Crystal, Symmetry, System, Functional, Cl height above the topmost atom of the film [angstrom], d_min(Cl_ads–Au) [angstrom]
Au (gold), "Fm3̄m, cubic", "freestanding 1.19 nm thick membrane with (111) surface orientation, made, 5 atomic planes, ordered array of 6.8 Cl adatoms per nm² on the upper surface", DFT (r2SCAN), 2.00, 2.51